DFT results

crystal; system; theory; fraction of the mode's kinetic energy on one N atom 2.42 Å from the defect F atom; squared amplitude of the normalized mass-weighted eigenvector on a Ga atom 1.99 Å from the defect F; squared amplitude of the normalized mass-weighted eigenvector on a Ga atom 2.05 Å from the defect F
GaN; (Fᵢ–Cd_Ga) defect complex, charge -1, C1 but nearly Cs symmetry, local vibrational mode: the 4th highest of 8, mostly of atoms other than the defect's F, in a phonon gap; r²SCAN; 0.71; 0.04; 0.03